When H diffusion along the Cu(111)/β-Si<sub>3</sub>N<sub>4</sub>(0001) coincidence interface (lattices matched 9:1 by surface cells, in-plane rotation 0°, Si<sub>3</sub>N<sub>4</sub> lattice strained to fit by -0.3% and -0.3%) is calculated with RPBE (remark: the same calculation in r2SCAN missed its lab check; an idealized interface), the segregation energy referenced to the solute's lowest-energy site in bulk Cu (negative values favor segregation) is -0.53 eV.
We ran RPBE on P hopping along the Cu/TiN coincidence interface (Cu(111) ∥ TiN(111), N-terminated) (lattices matched 4:3 by surface cells, in-plane rotation 30°, TiN lattice strained to fit by -2.4% and -2.4%) (remark: the same calculation in r2SCAN missed its lab check; an idealized interface) and found that its segregation energy referenced to the solute's lowest-energy site in bulk Cu (negative values favor segregation) is -0.23 eV.
When Si at the Σ11 (332)[1-10] symmetric tilt grain boundary in fcc Cu (0.83 solute atoms per nm²) is calculated with DFT (PBEsol) (remark: the same calculation in r2SCAN missed its lab check), the minimum segregation energy over all sites, relative to the most stable bulk Cu site (negative if bound) is -0.21 eV.